{"formula": "amorphous In-Ga-Zn oxide (In:Ga:Zn = 2:3:1)", "case": "Zn atom (bonded to 3 O and 1 H; to 4 O without the defect; 1.68 Å from the defect) at an O vacancy holding one H (charge +1; as H on metal; the missing O was bonded to 1 In, 1 Ga and 2 Zn; nearest metals Zn at 1.9 Å, Zn at 2.0 Å, Ga at 2.1 Å, In at 2.4 Å and In at 3.3 Å)", "xc": "DFT (r2SCAN)", "remark": "not checked against measurements; a learned potential made the glass; without the cell's charged background, about 0.2 eV higher per unit of positive charge; with the core hole its sign may differ", "Zn 1s XPS binding energy shift (initial-state approximation) referenced to the mean of all Zn sites in the defect-free film [eV]": 0.63, "initial-state Zn 1s core-level binding energy shift relative to the same atom in the defect-free structure [eV]": 0.77}
{"formula": "a-InGaZnO (In:Ga:Zn = 1:2:1)", "case": "Zn atom (bonded to 4 O; 3.27 Å from the defect) at interstitial H (charge -1; as a hydroxyl; nearest metals Ga at 2.3 Å, Ga at 2.3 Å, Zn at 2.8 Å, Zn at 3.0 Å and In at 3.0 Å)", "xc": "DFT (r2SCAN)", "remark": "not checked against measurements; a learned potential made the glass; metals trap two of the electrons, and in HSE06 such forms are almost never as stable as charge +1; includes a lasting rearrangement of the glass; without the cell's charged background, about 0.2 eV higher per unit of positive charge; with the core hole its sign may differ", "Zn 1s XPS binding energy shift (initial-state approximation) referenced to the mean of all Zn sites in the defect-free film [eV]": -0.66, "initial-state Zn 1s core-level binding energy shift relative to the same atom in the defect-free structure [eV]": 0.02}
{"formula": "amorphous indium-zinc oxide (1:3 In:Zn)", "case": "Zn atom (bonded to 4 O; 3.99 Å from the defect) at interstitial H (charge +1; as a hydroxyl; nearest metals Zn at 2.3 Å, Zn at 2.4 Å, Zn at 2.5 Å, Zn at 2.8 Å and In at 3.3 Å)", "xc": "DFT (r2SCAN)", "remark": "not checked against measurements; a learned potential made the glass; includes a lasting rearrangement of the glass; without the cell's charged background, about 0.2 eV higher per unit of positive charge; with the core hole its sign may differ", "Zn 1s XPS binding energy shift (initial-state approximation) referenced to the mean of all Zn sites in the defect-free film [eV]": 0.22, "initial-state Zn 1s core-level binding energy shift relative to the same atom in the defect-free structure [eV]": -0.08}
{"formula": "a-InGaZnO (In:Ga:Zn = 4:1:1)", "case": "Zn atom (bonded to 4 O; 3.46 Å from the defect) at an O vacancy (charge +2; the missing O was bonded to 2 In, 1 Ga and 1 Zn; nearest metals Zn at 2.2 Å, Ga at 2.3 Å, In at 2.5 Å, In at 2.5 Å and Ga at 3.2 Å)", "xc": "DFT (r2SCAN)", "remark": "not checked against measurements; a learned potential made the glass; includes a lasting rearrangement of the glass; without the cell's charged background, about 0.2 eV higher per unit of positive charge; with the core hole its sign may differ", "Zn 1s XPS binding energy shift (initial-state approximation) referenced to the mean of all Zn sites in the defect-free film [eV]": -0.33, "initial-state Zn 1s core-level binding energy shift relative to the same atom in the defect-free structure [eV]": -0.03}
{"formula": "amorphous gallium-zinc oxide (1:5 Ga:Zn)", "case": "Zn atom (bonded to 4 O; 1.96 Å from the defect) at an O vacancy (charge +2; the missing O was bonded to 4 Zn; nearest metals Zn at 2.0 Å, Zn at 2.2 Å, Zn at 2.6 Å, Zn at 2.9 Å and Zn at 3.3 Å)", "xc": "DFT (r2SCAN)", "remark": "not checked against measurements; a learned potential made the glass; without the cell's charged background, about 0.2 eV higher per unit of positive charge; with the core hole its sign may differ", "Zn 1s XPS binding energy shift (initial-state approximation) referenced to the mean of all Zn sites in the defect-free film [eV]": 0.40, "initial-state Zn 1s core-level binding energy shift relative to the same atom in the defect-free structure [eV]": 0.73}
{"formula": "amorphous In-Ga-Zn oxide (In:Ga:Zn = 5:1:3)", "case": "Zn atom (bonded to 4 O; 3.86 Å from the defect) at an O vacancy holding two H (charge 0; as two H on metals; the missing O was bonded to 2 In, 1 Ga and 1 Zn; nearest metals Zn at 2.1 Å, Ga at 2.1 Å, In at 2.2 Å, In at 2.3 Å and In at 3.4 Å)", "xc": "DFT (r2SCAN)", "remark": "not checked against measurements; a learned potential made the glass; with the core hole its sign may differ", "Zn 1s XPS binding energy shift (initial-state approximation) referenced to the mean of all Zn sites in the defect-free film [eV]": 0.14, "initial-state Zn 1s core-level binding energy shift relative to the same atom in the defect-free structure [eV]": 0.02}
{"formula": "amorphous gallium-zinc oxide (1:2 Ga:Zn)", "case": "Zn atom (bonded to 4 O; to 5 O without the defect; 3.40 Å from the defect) at an O vacancy holding one H (charge -1; as H on metal; the missing O was bonded to 1 Ga and 3 Zn; nearest metals Zn at 1.8 Å, Zn at 1.9 Å, Ga at 2.3 Å, Zn at 2.4 Å and Zn at 3.3 Å)", "xc": "DFT (r2SCAN)", "remark": "not checked against measurements; a learned potential made the glass; metals trap two of the electrons, and in HSE06 such forms are almost never as stable as charge +1; includes a lasting rearrangement of the glass; without the cell's charged background, about 0.2 eV higher per unit of positive charge; with the core hole its sign may differ", "Zn 1s XPS binding energy shift (initial-state approximation) referenced to the mean of all Zn sites in the defect-free film [eV]": -0.10, "initial-state Zn 1s core-level binding energy shift relative to the same atom in the defect-free structure [eV]": -0.08}
{"formula": "amorphous gallium-zinc oxide (1:1 Ga:Zn)", "case": "Zn atom (bonded to 5 O; to 4 O without the defect; 3.59 Å from the defect) at interstitial H (charge -1; as a hydroxyl; nearest metals Zn at 2.4 Å, Ga at 2.5 Å, Ga at 2.6 Å, Zn at 2.7 Å and Ga at 3.0 Å)", "xc": "DFT (r2SCAN)", "remark": "not checked against measurements; a learned potential made the glass; metals trap two of the electrons; includes a lasting rearrangement of the glass; without the cell's charged background, about 0.2 eV higher per unit of positive charge; with the core hole its sign may differ", "Zn 1s XPS binding energy shift (initial-state approximation) referenced to the mean of all Zn sites in the defect-free film [eV]": 0.39, "initial-state Zn 1s core-level binding energy shift relative to the same atom in the defect-free structure [eV]": 0.12}
{"formula": "a-InGaZnO (In:Ga:Zn = 2:1:1)", "case": "Zn atom (neighbours O at 1.99, 2.02, 2.04, 2.05 and 2.15 Å; nearest metal Ga at 2.75 Å), defect-free quenched configuration #8", "xc": "DFT (r2SCAN)", "remark": "not checked against measurements; a learned potential made the glass", "Zn 1s XPS binding energy shift (initial-state approximation) referenced to the mean of all Zn sites in the defect-free film [eV]": -0.62}
{"formula": "a-InGaZnO (In:Ga:Zn = 3:1:1)", "case": "Zn atom (neighbours O at 1.88, 1.91, 2.03 and 2.13 Å; nearest metal Ga at 3.01 Å), defect-free quenched configuration #8", "xc": "DFT (r2SCAN)", "remark": "not checked against measurements; a learned potential made the glass", "Zn 1s XPS binding energy shift (initial-state approximation) referenced to the mean of all Zn sites in the defect-free film [eV]": 0.17}
{"formula": "amorphous In-Ga-Zn oxide (In:Ga:Zn = 4:2:3)", "case": "Zn atom (bonded to 4 O; to 5 O without the defect; 2.50 Å from the defect) at an O vacancy holding one H (charge -1; as H on metal; the missing O was bonded to 1 In, 1 Ga and 1 Zn; nearest metals Ga at 1.8 Å, Zn at 2.5 Å, In at 2.6 Å, Zn at 3.0 Å and In at 3.5 Å)", "xc": "DFT (r2SCAN)", "remark": "not checked against measurements; a learned potential made the glass; it may ionize in a larger cell; metals trap two of the electrons, and in HSE06 such forms are almost never as stable as charge +1; without the cell's charged background, about 0.2 eV higher per unit of positive charge; with the core hole its sign may differ", "Zn 1s XPS binding energy shift (initial-state approximation) referenced to the mean of all Zn sites in the defect-free film [eV]": -0.24, "initial-state Zn 1s core-level binding energy shift relative to the same atom in the defect-free structure [eV]": 0.50}
{"formula": "a-InGaZnO (In:Ga:Zn = 1:4:1)", "case": "Zn atom (bonded to 4 O; 2.42 Å from the defect) at an O vacancy holding two H (charge +2; as one H on metal and a hydroxyl; the missing O was bonded to 2 Ga and 1 Zn; nearest metals Ga at 1.9 Å, Ga at 2.2 Å, Zn at 2.6 Å, Ga at 3.0 Å and Ga at 3.6 Å)", "xc": "DFT (r2SCAN)", "remark": "not checked against measurements; a learned potential made the glass; without the cell's charged background, about 0.2 eV higher per unit of positive charge; with the core hole its sign may differ", "Zn 1s XPS binding energy shift (initial-state approximation) referenced to the mean of all Zn sites in the defect-free film [eV]": 0.66, "initial-state Zn 1s core-level binding energy shift relative to the same atom in the defect-free structure [eV]": 0.65}
{"formula": "a-InGaZnO (In:Ga:Zn = 1:1:4)", "case": "Zn atom (with a share of the trapped electrons; neighbours O at 1.99, 1.99 and 2.10 Å; nearest metal In at 2.63 Å; 2.35 Å from the defect) at interstitial H (charge -1; as a hydroxyl; nearest metals Zn at 2.3 Å, Zn at 2.7 Å, Zn at 2.7 Å, Ga at 2.8 Å and In at 2.8 Å)", "xc": "DFT (r2SCAN)", "remark": "not checked against measurements; a learned potential made the glass; metals trap two of the electrons, and in HSE06 such forms are almost never as stable as charge +1; includes a lasting rearrangement of the glass; without the cell's charged background, about 0.2 eV higher per unit of positive charge; with the core hole its sign may differ", "Zn 1s XPS binding energy shift (initial-state approximation) referenced to the mean of all Zn sites in the defect-free film [eV]": 1.02, "initial-state Zn 1s core-level binding energy shift relative to the same atom in the defect-free structure [eV]": 0.83}
{"formula": "a-InGaZnO (In:Ga:Zn = 5:1:6)", "case": "Zn atom (bonded to 4 O; 3.32 Å from the defect) at an O vacancy with one H 2.7 Å away (charge -1; as H on metal; the missing O was bonded to 1 In and 3 Zn; the metals nearest to the vacant site are Zn at 1.6 Å, Zn at 1.8 Å, In at 2.0 Å, Zn at 2.2 Å and Zn at 3.1 Å)", "xc": "DFT (r2SCAN)", "remark": "not checked against measurements; a learned potential made the glass; it may ionize in a larger cell; metals trap two of the electrons, and in HSE06 such forms are almost never as stable as charge +1; without the cell's charged background, about 0.2 eV higher per unit of positive charge; with the core hole its sign may differ", "Zn 1s XPS binding energy shift (initial-state approximation) referenced to the mean of all Zn sites in the defect-free film [eV]": -0.13, "initial-state Zn 1s core-level binding energy shift relative to the same atom in the defect-free structure [eV]": 0.05}
{"formula": "amorphous indium-zinc oxide (1:2 In:Zn)", "case": "Zn atom (bonded to 5 O; 3.69 Å from the defect) at an O vacancy with one H 2.6 Å away (charge -1; as H on metal; the missing O was bonded to 2 In and 1 Zn; the metals nearest to the vacant site are Zn at 1.7 Å, In at 1.7 Å, In at 1.9 Å, In at 3.2 Å and Zn at 3.7 Å)", "xc": "DFT (r2SCAN)", "remark": "not checked against measurements; a learned potential made the glass; metals trap two of the electrons, and in HSE06 such forms are almost never as stable as charge +1; without the cell's charged background, about 0.2 eV higher per unit of positive charge; with the core hole its sign may differ", "Zn 1s XPS binding energy shift (initial-state approximation) referenced to the mean of all Zn sites in the defect-free film [eV]": -0.27, "initial-state Zn 1s core-level binding energy shift relative to the same atom in the defect-free structure [eV]": -0.11}
{"formula": "amorphous Ga-Zn oxide (Ga:Zn = 5:1)", "case": "Zn atom (bonded to 4 O; 3.58 Å from the defect) at an O vacancy holding one H (charge +1; as H on metal; the missing O was bonded to 3 Ga; nearest metals Ga at 1.9 Å, Ga at 2.0 Å, Ga at 2.1 Å, Ga at 3.0 Å and Ga at 3.5 Å)", "xc": "DFT (r2SCAN)", "remark": "not checked against measurements; a learned potential made the glass; without the cell's charged background, about 0.2 eV higher per unit of positive charge; with the core hole its sign may differ", "Zn 1s XPS binding energy shift (initial-state approximation) referenced to the mean of all Zn sites in the defect-free film [eV]": 0.36, "initial-state Zn 1s core-level binding energy shift relative to the same atom in the defect-free structure [eV]": -0.04}
{"formula": "a-InGaZnO (In:Ga:Zn = 1:1:2)", "case": "Zn atom (bonded to 4 O; 2.78 Å from the defect) at an O vacancy with one H 2.2 Å away (charge -1; as H on metal; the missing O was bonded to 2 Ga and 1 Zn; the metals nearest to the vacant site are Ga at 1.6 Å, Zn at 1.7 Å, Ga at 2.7 Å, Zn at 3.1 Å and Zn at 3.2 Å)", "xc": "DFT (r2SCAN)", "remark": "not checked against measurements; a learned potential made the glass; metals trap two of the electrons, and in HSE06 such forms are almost never as stable as charge +1; includes a lasting rearrangement of the glass; without the cell's charged background, about 0.2 eV higher per unit of positive charge; with the core hole its sign may differ", "Zn 1s XPS binding energy shift (initial-state approximation) referenced to the mean of all Zn sites in the defect-free film [eV]": -0.42, "initial-state Zn 1s core-level binding energy shift relative to the same atom in the defect-free structure [eV]": -0.21}
{"formula": "a-InGaZnO (In:Ga:Zn = 2:1:3)", "case": "Zn atom (bonded to 4 O; to 5 O without the defect; 3.98 Å from the defect) at an O vacancy holding two H (charge 0; as two H on metals; the missing O was bonded to 1 Ga and 3 Zn; nearest metals Zn at 1.9 Å, Zn at 2.0 Å, Zn at 2.5 Å, Ga at 3.2 Å and Zn at 3.3 Å)", "xc": "DFT (r2SCAN)", "remark": "not checked against measurements; a learned potential made the glass; with the core hole its sign may differ", "Zn 1s XPS binding energy shift (initial-state approximation) referenced to the mean of all Zn sites in the defect-free film [eV]": -0.10, "initial-state Zn 1s core-level binding energy shift relative to the same atom in the defect-free structure [eV]": 0.14}
{"formula": "a-InGaZnO (In:Ga:Zn = 3:2:1)", "case": "Zn atom (bonded to 4 O; 2.64 Å from the defect) at interstitial H (charge -1; as a hydroxyl; nearest metals In at 2.6 Å, Zn at 2.6 Å, In at 2.7 Å, Ga at 2.8 Å and Ga at 3.0 Å)", "xc": "DFT (r2SCAN)", "remark": "not checked against measurements; a learned potential made the glass; it may ionize in a larger cell; metals trap two of the electrons, and in HSE06 such forms are almost never as stable as charge +1; without the cell's charged background, about 0.2 eV higher per unit of positive charge; with the core hole its sign may differ", "Zn 1s XPS binding energy shift (initial-state approximation) referenced to the mean of all Zn sites in the defect-free film [eV]": -0.34, "initial-state Zn 1s core-level binding energy shift relative to the same atom in the defect-free structure [eV]": -0.20}
{"formula": "amorphous In-Ga-Zn oxide (In:Ga:Zn = 1:3:6)", "case": "Zn atom (bonded to 4 O; 3.49 Å from the defect) at an O vacancy holding two H (charge +2; as one H on metal and a hydroxyl; the missing O was bonded to 1 Ga and 3 Zn; nearest metals Ga at 1.6 Å, Zn at 2.1 Å, Zn at 2.1 Å, Zn at 2.6 Å and In at 3.4 Å)", "xc": "DFT (r2SCAN)", "remark": "not checked against measurements; a learned potential made the glass; without the cell's charged background, about 0.2 eV higher per unit of positive charge; with the core hole its sign may differ", "Zn 1s XPS binding energy shift (initial-state approximation) referenced to the mean of all Zn sites in the defect-free film [eV]": 0.01, "initial-state Zn 1s core-level binding energy shift relative to the same atom in the defect-free structure [eV]": 0.11}
{"formula": "amorphous indium-zinc oxide (1:1 In:Zn)", "case": "Zn atom (bonded to 4 O; 3.75 Å from the defect) at interstitial H (charge -1; as H on metal; nearest metals Zn at 1.6 Å, In at 1.9 Å, Zn at 2.2 Å, In at 3.2 Å and In at 3.2 Å)", "xc": "DFT (r2SCAN)", "remark": "not checked against measurements; a learned potential made the glass; usually not the lowest form at this charge; without the cell's charged background, about 0.2 eV higher per unit of positive charge; with the core hole its sign may differ", "Zn 1s XPS binding energy shift (initial-state approximation) referenced to the mean of all Zn sites in the defect-free film [eV]": 0.42, "initial-state Zn 1s core-level binding energy shift relative to the same atom in the defect-free structure [eV]": -0.02}
{"formula": "amorphous indium-zinc oxide (2:1 In:Zn)", "case": "Zn atom (bonded to 4 O; 2.42 Å from the defect) at an O vacancy holding two H (charge +2; as one H on metal and a hydroxyl; the missing O was bonded to 4 In; nearest metals In at 1.9 Å, In at 2.4 Å, In at 2.5 Å, In at 2.9 Å and Zn at 3.5 Å)", "xc": "DFT (r2SCAN)", "remark": "not checked against measurements; a learned potential made the glass; without the cell's charged background, about 0.2 eV higher per unit of positive charge; with the core hole its sign may differ", "Zn 1s XPS binding energy shift (initial-state approximation) referenced to the mean of all Zn sites in the defect-free film [eV]": -0.26, "initial-state Zn 1s core-level binding energy shift relative to the same atom in the defect-free structure [eV]": 0.21}